DFT results

According to DFT-PBEsol, Au substituting for Sn (next to 6 Te) in Sn6SSeTe4 (P-3m1) (1 in 18) has a unit-cell parameter a of 4.314 Å, a lattice constant c of 21.01 Å, an average nearest-neighbor distance at the 6-coordinate dopant site of 2.971 Å and a relative change in volume per atom of -1.837 %.